Computed values

r2SCAN+rVV10 run on orthorhombic CuC4H4O4·H2O (space group Pmn21) (remark: the magnetic order is undecided) finished: maximum local moment m_max = 0.69 μB, net magnetization = 0.08 T, magnetic energy difference ΔE = E_other − E_FM (lowest-energy other order) = 0.0 meV per magnetic atom
r2SCAN run on triclinic Y3Fe4Al2 (space group P-1) finished: atomic volume = 18 Å3/atom
r2SCAN run on orthorhombic Mn3Fe (space group Immm), (110) face finished: surface energy per unit area = 2.1 J/m²
r2SCAN run on monoclinic Ca3Si2P4 (space group P21/c) finished: shear modulus G = 45 GPa, Young's modulus (Y) = 109 GPa
r2SCAN run on triclinic ScSe5 (space group P-1) finished: mass density = 4.29 g/cc, energy above the convex hull of competing phases = 120 meV per atom, cohesive energy per atom = 3.48 eV per atom
r2SCAN run on Sc3MgCo2 (space group R-3m) finished: maximum local moment m_max = 1.70 μB, net magnetization = 0.00 T, magnitude of the spin polarisation of the Fermi-level density of states = 0.00 %, magnetic energy difference ΔE = E_other − E_FM (lowest-energy other order) = -22 meV per magnetic atom
r2SCAN run on rhombohedral (S8)3(AsI3) (space group R3m) finished: magnetic moment = 0.0 μB/atom
r2SCAN run on tetragonal Fe3Co7 (space group P4/mmm) finished: atomic volume = 11 Å3/atom
r2SCAN+U run on rhombohedral BaNi2(AsO4)2 (space group R-3), (01-12) face finished: surface energy per unit area = 0.7 J/m²
r2SCAN run on cubic Mn4C (space group Pm-3m) finished: atomic volume = 13 Å3/atom
HSE06 run on HP-Bi2O3 (space group P31c) finished: heat of formation = -1.1 eV per atom [experimental value: Bi2O3 (P21/c): formation enthalpy -573.9 kJ/mol]
r2SCAN+rVV10 run on rhombohedral YBiTe3 (space group R3m) finished: shear modulus G = 20 GPa, Young's modulus (Y) = 48 GPa
r2SCAN with spin-orbit coupling in second variation run on orthorhombic Fe2MnGa (space group Immm) finished: orbital moment m_L of the most magnetic atom calculated with r²SCAN = 0.004 μB
r2SCAN run on half-Heusler LiInGe, (110) face finished: work function φ = 3.8 eV
HSE06 run on Cu2Al2Se3S (space group C2) finished: theoretical minimum vertical gap between the valence and conduction bands = 2.47 eV, theoretical band-gap energy (incl. SOC) = 2.44 eV
r2SCAN+rVV10 run on orthorhombic LaCd3As3 (space group Ama2) finished: magnetic moment = 0.0 μB/atom